Calculated properties

Crystal & Space group & Theory & Surface energy [J m-2] \\
\hline
cubic Nb$_6$PdRh (211) surface & Pm$\bar{3}$, #200 & r²SCAN & 2.52 \\
tetragonal BeMo$_2$ (110) surface & I4/mcm, #140 & r²SCAN & 3.19 \\
rhombohedral C$_3$NY$_8$ (01$\bar{1}$5) surface & R$\bar{3}$m, #166 & r²SCAN & 1.04 \\
orthorhombic TiW$_2$ (111) surface & Fmmm, #69 & r²SCAN & 3.15 \\
hexagonal BiO$_{19}$Ta$_7$ (10$\bar{1}$0) surface & P$\bar{6}$c2, #188 & r²SCAN & 1.13 \\
cubic FeNi$_7$ (331) surface & Fm$\bar{3}$m, #225 & r²SCAN & 2.49 \\
monoclinic STeZn$_2$ (30$\bar{1}$) surface & Cm, #8 & r²SCAN & 0.40 \\
triclinic C$_4$F$_6$Hg (112) surface & P$\bar{1}$, #2 & r²SCAN+rVV10 & 0.14 \\